{"compound": "diamond-cubic germanium", "system": "(Vac_Ge + Fᵢ) complex, at the measured lattice, charge -1, spin 1, about Cs symmetry, nucleus: Ge with 4 Ge at 2.45 to 2.47 Å, 4.17 Å from the atom with the most spin, mean of 2 alike", "method": "r²SCAN on HSE06 geometries", "remark": "the ground state is unsure; probably depends on the cell's size; the isotropic part lacks core polarization", "a_iso(⁷³Ge) [MHz]": -8.30, "uniaxial part (A∥ − A_iso)/2 of the Ge-73 hyperfine tensor [MHz]": -0.97}
{"compound": "decomposition of CH₃CCCCH₂* to CH₃CC* + CH₂C* on the (110) face of RhAl terminated by both aluminum and rhodium and carrying 15.8 Al adatoms per square nanometer", "system": "in-plane cell area 1.01 nm²", "method": "optB88-vdW//rev-vdW-DF2", "remark": "not checked against measurements; the surface itself rearranges", "ΔEr (each adsorbed species calculated separately) [eV]": -0.07}